Calculated properties

Formula & Symmetry & System & Method & Result \\
\hline
Cu$_{3}$BS$_{4}$ & I$\bar{4}$2m & - & PBEsol+DMFT & largest screened d-shell local moment in the paramagnetic phase 0.034 Bohr magnetons; largest instantaneous d-shell moment m$_{inst}$ 0.464 Bohr magnetons; QP mass enhancement 1.021 \\
K$_{2}$PdH$_{6}$ & Fm$\bar{3}$m & - & PBEsol+DMFT & largest screened d-shell local moment in the paramagnetic phase 0.000 Bohr magnetons; largest instantaneous d-shell moment m$_{inst}$ 0.836 Bohr magnetons \\
Ti$_{2}$TaSn & Cmcm & - & PBEsol+DMFT & largest screened d-shell local moment in the paramagnetic phase 0.178 Bohr magnetons; largest instantaneous d-shell moment m$_{inst}$ 1.644 Bohr magnetons; QP mass enhancement 1.153 \\
rhombohedral V$_{2}$O$_{3}$ & - & +0.8% strain applied along the [0001] axis & PBEsol+DMFT & largest screened d-shell local moment in the paramagnetic phase 1.599 Bohr magnetons; largest instantaneous d-shell moment m$_{inst}$ 2.054 Bohr magnetons; QP mass enhancement 4.755 \\
Mg2NbO3 & C2/m & - & PBEsol+DMFT & largest screened d-shell local moment in the paramagnetic phase 1.050 Bohr magnetons; largest instantaneous d-shell moment m$_{inst}$ 1.805 Bohr magnetons; QP mass enhancement 3.107 \\
HfVF$_{6}$ & Fm$\bar{3}$m & - & PBEsol+DMFT & largest screened d-shell local moment in the paramagnetic phase 2.955 Bohr magnetons; largest instantaneous d-shell moment m$_{inst}$ 2.983 Bohr magnetons \\
TaRh & P4/mmm & - & PBEsol+DMFT & largest screened d-shell local moment in the paramagnetic phase 0.056 Bohr magnetons; largest instantaneous d-shell moment m$_{inst}$ 1.253 Bohr magnetons; QP mass enhancement 1.035 \\
Sc$_{2}$TiN$_{3}$ & Immm & keeping the Sc$_{2}$ZrN$_{3}$ lattice & PBEsol+DMFT & largest screened d-shell local moment in the paramagnetic phase 0.106 Bohr magnetons; largest instantaneous d-shell moment m$_{inst}$ 1.367 Bohr magnetons; QP mass enhancement 1.137 \\
NbRh & Cmmm & - & PBEsol+DMFT & largest screened d-shell local moment in the paramagnetic phase 0.140 Bohr magnetons; largest instantaneous d-shell moment m$_{inst}$ 1.738 Bohr magnetons; QP mass enhancement 1.153 \\
La$_{2}$ZrTiGe$_{2}$ & Immm & - & PBEsol+DMFT & largest screened d-shell local moment in the paramagnetic phase 0.523 Bohr magnetons; largest instantaneous d-shell moment m$_{inst}$ 1.685 Bohr magnetons; QP mass enhancement 1.146 \\
Ti$_{2}$TaBi & P4/mmm & - & PBEsol+DMFT & largest screened d-shell local moment in the paramagnetic phase 0.160 Bohr magnetons; largest instantaneous d-shell moment m$_{inst}$ 1.650 Bohr magnetons; QP mass enhancement 1.153 \\
Zr2NbB6 & P6/mmm & - & PBEsol+DMFT & largest screened d-shell local moment in the paramagnetic phase 0.088 Bohr magnetons; largest instantaneous d-shell moment m$_{inst}$ 1.674 Bohr magnetons; QP mass enhancement 1.028 \\
WMoSi2C4 & P3m1 & - & PBEsol+DMFT & largest screened d-shell local moment in the paramagnetic phase 0.136 Bohr magnetons; largest instantaneous d-shell moment m$_{inst}$ 1.728 Bohr magnetons; QP mass enhancement 1.082 \\
LaPd$_{2}$SbAs & Cmcm & keeping the LaMn$_{2}$SbAs lattice & PBEsol+DMFT & largest screened d-shell local moment in the paramagnetic phase 0.011 Bohr magnetons; largest instantaneous d-shell moment m$_{inst}$ 0.707 Bohr magnetons; QP mass enhancement 1.014 \\
WPd$_{4}$ & I4/m & - & PBEsol+DMFT & largest screened d-shell local moment in the paramagnetic phase 0.024 Bohr magnetons; largest instantaneous d-shell moment m$_{inst}$ 0.770 Bohr magnetons; QP mass enhancement 1.027 \\
A15 V3Ga & Pm-3n & +3% biaxial strain in the (001) plane & PBEsol+DMFT & largest screened d-shell local moment in the paramagnetic phase 0.420 Bohr magnetons; largest instantaneous d-shell moment m$_{inst}$ 1.930 Bohr magnetons; QP mass enhancement 1.410 \\
TiNbAlC & P-3m1 & - & PBEsol+DMFT & largest screened d-shell local moment in the paramagnetic phase 0.078 Bohr magnetons; largest instantaneous d-shell moment m$_{inst}$ 1.692 Bohr magnetons; QP mass enhancement 1.088 \\
TiNbC$_{2}$ & R$\bar{3}$m & - & PBEsol+DMFT & largest screened d-shell local moment in the paramagnetic phase 0.058 Bohr magnetons; largest instantaneous d-shell moment m$_{inst}$ 1.646 Bohr magnetons; QP mass enhancement 1.058 \\
TiRuNiZn & Pmmm & keeping the ScRuNiZn lattice & PBEsol+DMFT & largest screened d-shell local moment in the paramagnetic phase 0.076 Bohr magnetons; largest instantaneous d-shell moment m$_{inst}$ 1.596 Bohr magnetons; QP mass enhancement 1.192 \\
MnS & I$\bar{4}$m2 & - & PBEsol+DMFT & largest screened d-shell local moment in the paramagnetic phase 4.674 Bohr magnetons; largest instantaneous d-shell moment m$_{inst}$ 4.707 Bohr magnetons \\
TiFeCoSi & F$\bar{4}$3m & keeping the CrFeCoSi lattice & PBEsol+DMFT & largest screened d-shell local moment in the paramagnetic phase 0.406 Bohr magnetons; largest instantaneous d-shell moment m$_{inst}$ 1.638 Bohr magnetons; QP mass enhancement 1.616 \\
Ru$_{2}$MnGa & Fm$\bar{3}$m & keeping the Co$_{2}$MnGa lattice & PBEsol+DMFT & largest screened d-shell local moment in the paramagnetic phase 2.464 Bohr magnetons; largest instantaneous d-shell moment m$_{inst}$ 2.858 Bohr magnetons \\
Ca$_{2}$MoCuN$_{2}$ & Pmmm & - & PBEsol+DMFT & largest screened d-shell local moment in the paramagnetic phase 2.092 Bohr magnetons; largest instantaneous d-shell moment m$_{inst}$ 2.611 Bohr magnetons \\
Mn$_{2}$CoIn & P4mm & - & PBEsol+DMFT & largest screened d-shell local moment in the paramagnetic phase 3.544 Bohr magnetons; largest instantaneous d-shell moment m$_{inst}$ 3.707 Bohr magnetons \\